Calculated properties

Crystal & Space group & Case & Method & Remark & Result \\
\hline
In at the coincidence interface of Cu(111) with Al-terminated wurtzite AlN(0001) & - & one solute atom per 0.72 nm², matched at 13:9 surface cells, rotated by 13.9°, AlN strained by -2.2% and -2.2% & GGA-PBEsol & the same calculation in r2SCAN missed its lab check; an idealized interface, with no sites tried inside the AlN; the conductor would break within itself first & Rice-Wang change in work of separation per solute atom, solute on the Cu fracture surface (negative if embrittling) -1.02 eV \\
H$_3$PO$_4$-promoted hydrolytic Ge-H bond rupture in the GeH$_2$(GeH$_3$)-H germanium cluster in water & - & 3 further explicit waters, etchant at 1 mol/L, direct path with no adduct & ωB97M-V/SMD//B3LYP-D4 & this method missed its lab check; the change with temperature is unreliable; ωB97M-V's barriers for Ge and SiGe are far above those from measured etch rates & overall free-energy barrier ΔG‡ (80 °C, largest climb from the reactants or any earlier minimum) 165.4 kJ/mol; log₁₀(k$_{TST}$/s⁻¹) per bond (80 °C, [etchant] = 1 M) -11.6; overall free-energy barrier ΔG‡ (160 °C, largest climb from the reactants or any earlier minimum) 179.8 kJ/mol; log₁₀(k$_{TST}$/s⁻¹) per bond (160 °C, [etchant] = 1 M) -8.7 \\
(2×2) phase of fcc-site O on Ir(111) at 1/4 ML coverage & - & F atom (bonded to C, and to Ir of the surface) of intact adsorbed CF3, coverage 0.98 per nm² & PBEsol ΔSCF on r²SCAN+rVV10 geometries & not checked against measurements; a bond of the surface opens & F 1s BE shift (after adding the work function of the surface without adsorbates, reference: F attached to H in HF vapor) -3.23 eV \\
Si3≡C• adatom over a second-layer C near the polar-face SiO$_2$/4H-SiC interface & - & 0.5 Å into the amorphous SiO2 from interface 1, the Si face, (0001), of 4H-SiC against SiO2, total charge 0, reaction: C• + HF → C-F + H & HISS & one path at one site in one model; the released atom ends up bonded, not free; an end point may not be fully relaxed; the path dips below its start; not checked against measurements & ΔE = E$_{final}$ − E$_{initial}$ -0.58 eV \\
Mo at the coincidence interface of Ir(111) with Ta-terminated WC-type TaN(0001) & - & one solute atom per 1.02 nm², matched at 16:13 surface cells, rotated by 13.9°, TaN strained by 2.7% and 2.7% & r²SCAN & this method missed its lab check; an idealized interface, with no sites tried inside the TaN; the host has moments that may be an artifact; the conductor would break within itself first & Rice-Wang change in work of separation per solute atom, solute on the Ir fracture surface (negative if embrittling) -0.38 eV; W$_{sep}$(segregated) − W$_{sep}$(clean), solute on the Ir free surface -0.06 J/m^2 \\
rhombohedral BaTiO3 & R3m & vanadium (V, which isn't a vacancy) on Ti's site & r²SCAN & - & number of unpaired electrons in the +1 charge state 0.0; number of unpaired electrons in the 0 charge state 1; number of unpaired electrons in the -1 charge state 2; number of unpaired electrons in the -2 charge state 3; V local moment for q = 0 (PAW sphere) 0.93 Bohr magnetons; V local moment for q = -1 (PAW sphere) 1.70 Bohr magnetons \\
amorphous In-Ga-Zn oxide (In:Ga:Zn = 1:3:6) & - & O atom (neighbours Ga at 1.89 Å (which has 4 O), Zn at 2.00 Å (4 O), In at 2.15 Å (5 O), Zn at 2.16 Å (3 O); 2.4 Å from the defect) at an O vacancy (charge 0; the missing O was bonded to 1 Ga and 3 Zn; nearest metals Zn at 1.5 Å, Ga at 2.2 Å, Zn at 2.4 Å, Zn at 2.6 Å and Ga at 3.1 Å) & LAK ΔSCF on r²SCAN geometries & not checked against measurements; a learned potential made the glass; it may ionize in a larger cell & O 1s BE shift vs. mean O BE of the defect-free film 0.06 eV \\
α-cristobalite SiO2(101) with 4.9 single silanols per nm² & - & reaction O-Sn(NMe2)3* + H2 → O-SnH(NMe2)2* + HNMe2 (co-reactant's ligand exchange; following O-H* + Sn(NMe2)4 → O-Sn(NMe2)3* + HNMe2; the grafted Sn is bonded to one O of the surface), 1.63 nm² cell & HSE06-D3(BJ)//r²SCAN+rVV10 & - & calculated thin-slab E$_g$ including surface states prior to reaction 4.55 eV; highest occupied level of the slab relative to the vacuum level before the reaction -5.78 eV; lowest unoccupied energy level of the starting slab with respect to vacuum -1.24 eV; calculated electronic gap of the thin slab model with its surface states in the TS structure 4.73 eV; calculated final-state band gap E$_g$ of the thin slab (with surface states, without any gas-phase product) 5.38 eV; vacuum-aligned highest occupied eigenvalue of the slab in the final state without any gas-phase product -6.37 eV \\
gaseous CuBr & - & name: copper monobromide & B2GP-PLYP-D3(BJ)//ωB97X-D3(BJ) & this method's mean absolute error is over its lab check's limit & electron affinity (adiabatic) 1.35 eV \\
V_O defect in the interface region of Al$_2$O$_3$ on GaN(0001) & - & 4.8 Å into the amorphous Al2O3 from interface 1, the Ga face, (0001), of GaN against Al2O3, total charge +2, reaction: H in the O vacancy + H on a nearby anion → the vacancy + H2 & HSE & one path at one site in one model; not checked against measurements & forward barrier height 1.19 eV; reverse barrier 0.30 eV; ΔE = E$_{final}$ − E$_{initial}$ 0.88 eV \\
diamond cubic silicon & - & substitutional gold impurity neighboring the vanadium interstitial, charge -1, spin 3/2, about C3v symmetry, nucleus: Si with 4 Si at 2.32 to 2.36 Å, 4.81 Å from the atom with the most spin, mean of 3 alike & DD-PBE0 on HSE06 geometries & sensitive to the k-mesh; the isotropic part lacks core polarization & A$_{iso}$(²⁹Si) -16.0 MHz; anisotropic part b of the silicon-29 hyperfine interaction (where A∥ = a + 2b) -0.56 MHz \\
excess Ni atom in non-crystalline GeSe & - & mean over cells' lowest sites & HSE06 on r²SCAN geometries & not checked against measurements; a learned potential made the glass & (1-/0) CTL above the VBM 0.95 eV \\
isolated slab of 6 cation layers cut parallel to the (001) plane of β-Ga$_2$O$_3$ (space group C2/m) & - & indexed on a 12.2 × 3.0 × 5.8 Å cell, 2×1 cell, with 1 × (O replaced by 2 Cl) on each face per 37 Å² cell & r²SCAN+rVV10 & not checked against measurements & surface energy γ (mean of both faces, relative to the crystal and free HCl and H2O at 0 K) 0.8 J/m^2; energy relative to the bulk β (C2/m) phase and free HCl and H2O at 0 K 152.5 meV per cation; IP − IP_bare (each from the bulk valence band edge and averaged over both faces) -1.22 eV \\
(111)-stacked superlattice of perovskite-structured CaTiO$_3$ and CaHfO$_3$ & - & 3 and 1 cation planes in turn, stress-free & GGA-PBEsol & not checked against measurements & energy of formation from the perovskites, 0.75 CaTiO$_3$ + 0.25 CaHfO$_3$ 47.2 meV per formula unit \\
single sulfur atom on the (110) face of copper & - & - & GGA-PBEsol & not checked against measurements & energy of adsorption from the free atom (negative for stable adsorption) -5.400 eV \\
bare NiSi (010) substrate (Pnma axes, b < a, c) & - & S atom (bonded to H and C, and to Ni of the surface) of intact adsorbed BuSH, coverage 0.89 per nm² & PBEsol ΔSCF on r²SCAN+rVV10 geometries & not checked against measurements; the thin slab distorts; the surface is metastable, as it has a lower form; at best metastable, as a reacted form is lower & core-level S 2p3/2 binding-energy shift (relative to S bonded to H and C in gaseous BuSH, after adding the adsorbate-free surface's work function) -0.72 eV \\
amorphous In-Ga-Zn-O (In:Ga:Zn = 1:2:1) & - & O atom (bonded to 1 In and 2 Ga; 3.27 Å from the defect) at an O vacancy with one H 3.9 Å away (charge -1; as H on metal; the missing O was bonded to 2 Ga and 1 Zn; the metals nearest to the vacant site are Ga at 1.3 Å, Ga at 2.1 Å, In at 2.1 Å, Ga at 3.3 Å and Ga at 3.4 Å) & HSE06 on r²SCAN geometries & such values missed their lab check; a learned potential made the glass; metals trap two of the electrons, and in HSE06 such forms are almost never as stable as charge +1 & ¹⁷O quadrupolar coupling constant C_Q 6.50 MHz \\
S-site-doped 2H-MoS$_2$ (P63/mmc) with an atomic ratio Ge/(S + Ge) of 2.08% (7.7×10²⁰ cm⁻³) & - & bulk layered crystal, periodic array of neutral dopants, at the undoped r2SCAN+rVV10 lattice, no spin-orbit coupling & LAK on r²SCAN+rVV10 geometries & not checked against measurements & height of the K conduction valley above the conduction band minimum, undoped host 0.040 eV; change on doping in the energy of the conduction valley at K relative to the band edge 0.041 eV \\
cubic niobium metal (Nb) & Im-3m & S on an interstitial site at the 1/2⟨111⟩ dislocation of screw character, Burgers vector 1/2⟨111⟩, line along ⟨111⟩, one defect per 8.5 Å of line & r²SCAN on PBEsol geometries & this method missed its lab check in other metals & defect–dislocation binding energy, positive for attraction 0.48 eV \\
RuCl2(CO)2/RuAl(110) with mixed Al/Ru termination & - & - & rev-vdW-DF2 & - & Ru–C bond distance in the adsorbate 2.02 Å; C–O bond distance in the adsorbate 1.24 Å; Ru–Cl bond distance in the adsorbate 2.60 Å \\
H$_3$O⁺-assisted cleavage of the Si–N bond of Si(NHSiH$_3$)$_2$(OH)-NHSiH$_3$ (a Si3N4 model cluster) by H$_3$PO$_4$ in water & - & 3 further explicit waters, etchant at 1 mol/L, its parts already together, an alternative to the lowest path found, associative path & LC-ωPBE-D3(BJ)/SMD//B3LYP-D4 & this method missed its lab check; ωB97M-V's Si-N barriers are far below those from measured etch rates & overall free-energy barrier ΔG‡ (25 °C, largest climb from the reactants or any earlier minimum) 49.3 kJ/mol \\
aqueous conversion of [Ce(C2H5O7P2)(OH)(H2O)4] (dodecahedral, singlet, ligand bound by 3 phosphoryl O, protonated at alcohol O and phosphoryl O) to [Ce(C2H5O7P2)(OH)(H2O)3] (pentagonal bipyramidal, singlet, ligand bound by 3 phosphoryl O, protonated at alcohol O and phosphoryl O) & - & balanced by liquid water; ligand, in any protonation state: 1-hydroxyethane-1,1-diphosphonate & r²SCAN-D4/SMD//B3LYP-D4 with no outer waters & not checked against measurements & change in standard Gibbs free energy at 25 °C 1.3 kJ/mol \\
orthorhombic hafnium dioxide (HfO$_2$) & Pca2$_1$ & lanthanum at the hafnium position (La$_{\mathrm{Hf}}$), charge +1, spin 1, about C1 symmetry, nucleus: La with 8 O at 2.28 to 3.03 Å, part of the defect, 4.7 Å from the atom with the most spin & r²SCAN on HSE06 geometries & a lower, rearranged state exists; the defect's images may have set the spin's place; the electron may be partly the host's own; the isotropic part lacks core polarization & A$_{iso}$(¹³⁹La) 78.0 MHz; anisotropic ¹³⁹La hyperfine coupling constant b (A∥ = a + 2b) 23.2 MHz \\
clean Mo(110) surface & - & band of the C-O stretch of O bonded to C and two Mo (the higher in wavenumber of 2 such; one mode per cell) at the reacting site after the step CoCp(CO)2 → Co(C5H5)(CO)* + CO*, 1.1 nm² cell & GGA-PBEsol & not checked against measurements; the product may have lower forms & IR intensity per cell with the field normal to the surface 12 km/mol \\